Simulation summary

Formula; Space group; Theory; Result
hexagonal ordered Ti0.75Zr0.25; P-6m2; r2SCAN-L; "N(E) within ~0.2 eV of EF 1.027 states/eV per atom; mean Fermi velocity ⟨vF⟩ 2.378 10⁵ m/s"
monoclinic Sn2TiTe6; C2/m; LDA (VWN); N(E) within ~0.2 eV of EF 0.697 states/eV per atom
La2AgSn; Fm-3m; LDA; "N(E) within ~0.2 eV of EF 1.076 states/eV per atom; mean Fermi velocity ⟨vF⟩ 2.099 10⁵ m/s"
ScNi5; F-43m; LDA; N(E) within ~0.2 eV of EF 1.357 states/eV per atom
trigonal ordered PbSi0.5Ge1.5; P3m1; MS0; N(E) within ~0.2 eV of EF 0.112 states/eV per atom
trigonal ZrVCSi; P-3m1; rVV10; N(E) within ~0.2 eV of EF 0.449 states/eV per atom
monoclinic VW2N3; Cm; TASK; N(E) within ~0.2 eV of EF 0.501 states/eV per atom
trigonal Hf2VNbN4; P3m1; OFR2; N(E) within ~0.2 eV of EF 0.356 states/eV per atom